{"formula": "gas-phase reaction BiMe3 + NH3 → BiMe2(NH2) + CH4", "xc": "ωB97M(2)//PBE0-D3(BJ)", "remark": "not checked against measurements", "reaction enthalpy at 298 K [kJ/mol]": -11.1}